DFT results

Formula & System & Theory & Remark & Result \\
\hline
clean Ru(0001) surface & reaction Ru(dmbd)(CO)3 → Ru(dmbd)(CO)2* + CO* (Ru(dmbd)(CO)3 = tricarbonyl(2,3-dimethylbutadiene)ruthenium) at a full inhibitor layer of aniline (bound by aniline → C6H6N* + ½ H2; 1.9 per nm²), 1.57 nm² cell & optB88-vdW//r2SCAN+rVV10 & not checked against measurements & reaction energy to the adsorbed products, relative to the separated reactants -3.53 eV \\
WO2Cl2* → WO2Cl* + Cl* on the Si-terminated tetragonal WSi2(112) surface & - & r2SCAN+rVV10//rev-vdW-DF2 & this method puts whole depositions too far uphill & reaction energy with each species adsorbed separately -1.03 eV \\
hydrogenated amorphous silicon carbonitride (SiCN:H) with 39% H (modelled as Si36N22C28H54) & reaction Si-CH3 + NH3 → Si-NH2 + CH4 of one molecule with one Si-CH3 bond, at one 1.85 Å bond picked for a low product, with the attacked Si bonded to 2 N and 2 C, and the leaving C to 3 H and 1 Si at angles of 108°, 110° and 114° to the bond & r2SCAN+rVV10 & this method missed its lab check on reaction energies; the glass is a bond-switching model & E_products − E_reactants (free molecule and empty glass as reactants, byproduct removed to the gas phase) -1.02 eV \\
Ti(CH3C(CH2)CH3)Br3* → TiBr3* + CH3C(CH2)CH3* on the Al-terminated Al3Ti(110) surface & - & RPBE//rev-vdW-DF2 & this method puts whole depositions too far uphill; the program warned about an electronic state & reaction energy with each species adsorbed separately -0.43 eV \\
reaction AlH(acac)* → AlH* + acac* on Al-terminated RuAl(100) & acac: acetylacetonate & optB88-vdW//rev-vdW-DF2 & this method puts whole depositions too far uphill & reaction energy with each species adsorbed separately 1.31 eV \\
W(110) with 5.3 Cl per nm² on its terrace & etch step *WOCl + *Cl → WOCl2(g) (the W is an adatom, and takes Cl from the terrace), 1.13 nm² cell & rev-vdW-DF2//r2SCAN+rVV10 & not checked against measurements & reaction energy with the adsorbed products as the final state 0.71 eV; reaction energy to the adsorbed product in its lowest form found 0.26 eV \\
reaction Al(CH3CH(CH2)CH3)3* → Al(CH3CH(CH2)CH3)2* + CH3CH(CH2)CH3* on Al-terminated Al3Ta(110) & - & RPBE//rev-vdW-DF2 & this method puts whole depositions too far uphill & reaction energy with each species adsorbed separately -0.38 eV \\
amorphous Si3N4 with 4.3 NH2 and 4.3 NH per nm² & reaction N-H* + Mo(NtBu)2(NMe2)2 → N-Mo(NtBu)2(NMe2)* + HNMe2 (Mo(NtBu)2(NMe2)2 = bis(tert-butylimido)bis(dimethylamido)molybdenum) at a full inhibitor layer of acetic acid (bound by AcOH + NH2* → C2H3O2* + NH3; 4.3 per nm²), less one molecule per cell,, 1.16 nm² cell & ωB97M-V//r2SCAN+rVV10 & not checked against measurements; its edge-sharing tetrahedra may be unusually reactive; one patch of a glass that a learned potential made; the slab has a lower form & reaction energy to the adsorbed products, relative to the separated reactants 0.05 eV \\
amorphous SiO2 with 4.1 OH per nm² & reaction OH* + PhCOOH → C7H5O2* + H2O (PhCOOH = benzoic acid), 1.45 nm² cell & ωB97M-V//r2SCAN+rVV10 & not checked against measurements; one patch of a glass that a learned potential made; the slab has a lower form & reaction energy to the adsorbed products, relative to the separated reactants -0.89 eV; overall energy change of reaction from isolated reactants to isolated products -0.26 eV; energy cost of desorbing the volatile by-product 0.63 eV \\
non-crystalline TiO2 with 4.1 surface OH groups per square nanometer & reaction O-H* + Mo(PhEt)2 → O-Mo(PhEt)(PhEt·H)* (Mo(PhEt)2 = bis(ethylbenzene)molybdenum), 1.46 nm² cell & HSE06-D3(BJ)//r2SCAN+rVV10 & not checked against measurements; a structure isn't fully relaxed; one patch of a glass that a learned potential made & reaction energy to the adsorbed products, relative to the separated reactants -1.45 eV \\
reaction Rh(CH3C(O)CHC(CH2)O)(acac)* → Rh(acac)* + CH3C(O)CHC(CH2)O* on Si-terminated MnP-type RhSi(011) (axes b < a < c) & acac: acetylacetonate & rev-vdW-DF2 & this method puts whole depositions too far uphill & reaction energy with each species adsorbed separately -1.46 eV \\
the reaction CH2C(O)CHC(CH2)O* → CH2C(O)CHC(CH)O* + H* on Rh(111) precovered with 3.0 I per nm² & 1.01 nm² cell & rev-vdW-DF2 & not checked against measurements & reaction energy with each species adsorbed separately 0.41 eV \\
*SiI3N(C(CH3)(NCH3))(CH3) dissociation to *Me-amd + *SiI3 on the Ni termination of δ-Ni2Si(100) (unit cell with b < a < c) & Me-amd: N,N'-dimethylacetamidinate & optB88-vdW//rev-vdW-DF2 & not checked against measurements; a lower, chelated state may have been missed & reaction energy with each species adsorbed separately -1.56 eV \\
reaction MoH(cyclo[CCHCHCHCH])(CO)3* → MoH(CO)3* + cyclo[CCHCHCHCH]* on Mo(110) & - & r2SCAN+rVV10//rev-vdW-DF2 & this method puts whole depositions too far uphill & reaction energy with each species adsorbed separately -0.67 eV \\
otherwise hydrogen-covered silicon (001)-(2×1) surface with a germanium top layer & reaction Cl* + H* → HCl(g) (recombinative desorption; both atoms leave one Ge atom) with both atoms from the first of two neighbouring top atoms that aren't dimerised (GeH-Cl and GeH-H), 2.36 nm² cell & r2SCAN+rVV10 & not checked against measurements & net reaction energy to the desorbed, separated products 1.47 eV; ΔE(ads. products), pre-desorption reaction energy 1.25 eV; energy needed to release the adsorbed product into the gas phase 0.22 eV \\
dissociation of adsorbed CH3F into adsorbed CH3 and F on Ir(211) & - & optB88-vdW//rev-vdW-DF2 & not checked against measurements & reaction energy with each species adsorbed separately -1.30 eV \\
*CH2NCH → *CHNCH + *H on CoSi2(111) (Si-terminated) & - & optB88-vdW//rev-vdW-DF2 & not checked against measurements & reaction energy with each species adsorbed separately 0.11 eV \\
cleavage of hydrogen from surface-bound CH3CH(CH2)CH3, with CH3C(CH2)CH3 and H both staying adsorbed, on θ-CuAl2(001) terminated by aluminum & - & rev-vdW-DF2 & not checked against measurements & reaction energy with each species adsorbed separately 0.27 eV \\
cyclo[CH2CH2CH2CH2CH2CH2](ads) → cyclo[CH2CH2CH2CH2CH2CH](ads) + H(ads) on the mixed Ru/Si-terminated (110) surface of CsCl-structured RuSi & - & optB88-vdW//rev-vdW-DF2 & not checked against measurements & reaction energy with each species adsorbed separately 0.51 eV \\
elementary step *Co(CH3C(O)CHC(CH2)O)(acac) → *Co(acac) + *CH3C(O)CHC(CH2)O over Co(0001) & acac: acetylacetonate & rev-vdW-DF2 & this method puts whole depositions too far uphill & reaction energy with each species adsorbed separately 0.42 eV \\
SiH3F* → SiH2F* + H* on Ni/Si-terminated NiSi(111) & - & optB88-vdW//rev-vdW-DF2 & not checked against measurements & reaction energy with each species adsorbed separately -1.16 eV \\
amorphous HfO2 with 6.7 OH per nm² & reaction O-[C4H12NSi]* + HfCp2Cl2 → O-Hf(C5H5)2Cl* + [C4H12NSi]Cl (HfCp2Cl2 = dichlorobis(cyclopentadienyl)hafnium) at a full inhibitor layer of bis(dimethylamino)dimethylsilane (bound by SiMe2(NMe2)2 + H* → SiC4H12N* + C2H7N; 1.7 per nm²), less one molecule per cell,, 1.19 nm² cell & r2SCAN+rVV10 & not checked against measurements; one patch of a glass that a learned potential made & reaction energy to the adsorbed products, relative to the separated reactants 0.83 eV; overall energy change of reaction from isolated reactants to isolated products 0.75 eV \\
reaction Ni(CH2CHCH2)(Cp)* → Ni(cyclo[CCHCHCHCH])(CH2CHCH2)* + H* on Al/Ni-terminated NiAl(110) precovered with 12.8 Al per nm² & 0.94 nm² cell & optB88-vdW//rev-vdW-DF2 & this method puts whole depositions too far uphill; the surface itself rearranges; an adsorbed state may be short-lived & reaction energy with each species adsorbed separately -1.24 eV \\
CHNH* -> CNH* + H* on IrSi(011) with Si termination, in the b < a < c setting & - & rev-vdW-DF2 & not checked against measurements & reaction energy with each species adsorbed separately 0.43 eV \\